DFT results

Compound & System & Functional & Effective coordination number (ECN) of Ta & Mean bond length at Ta sites [Å] & Effective coordination number (ECN) of O & Mean bond length at O sites [Å] \\
\hline
polar orthorhombic (Pca21) Hf0.5Zr0.5O2 with Al on 6.25% of the cation sites and Ta on 6.25% of the cation sites & stress-free, one quasi-random Hf14Zr14Al2Ta2O64 cell & r2SCAN+rVV10 & 6.5 & 2.035 & 3.3 & 2.111 \\
polar orthorhombic Hf$_{0.5}$Zr$_{0.5}$O$_{2}$ (space group Pca2_1) with 6.25% of the cations replaced by In and 6.25% by Ta & fully relaxed Hf$_{14}$Zr$_{14}$In$_{2}$Ta$_{2}$O$_{64}$ supercell, one special quasi-random structure & r2SCAN+rVV10 & 6.6 & 2.045 & 3.4 & 2.132 \\
monoclinic (P21/c) Hf0.5Zr0.5O2 with Y on 12.5% of the cation sites and Ta on 12.5% of the cation sites & stress-free, one quasi-random Hf12Zr12Y4Ta4O64 cell & r2SCAN+rVV10 & 6.5 & 2.043 & 3.3 & 2.131 \\
Pbcn-phase Hf$_{0.5}$Zr$_{0.5}$O$_{2}$ with Gd and Ta substituting 6.25% and 6.25% of the cations, respectively & fully relaxed Hf$_{14}$Zr$_{14}$Gd$_{2}$Ta$_{2}$O$_{64}$ supercell, one special quasi-random structure & r2SCAN+rVV10 & 5.6 & 1.985 & 2.8 & 2.084 \\